Calculated properties

[MACE-MPA-0 (machine-learned potential)] W2MoS6 (Cm), neutral missing S atom (v_{S}) (site 5 of 6), 36-atom cell, from the pure elements (remark: doubtful: it includes the strain energy of another functional's geometry): E_f = 2.9 eV
[r2SCAN meta-GGA] NaPSe2 (C2/m), neutral P-on-Se antisite defect (P_{Se}) (4-fold site), 32-atom cell, from the pure elements: E_f = 1.0 eV